DFT results

ScCoPt2 [I4/mmm, #139] / r²SCAN / magnetization M: 0.49 μ_B/atom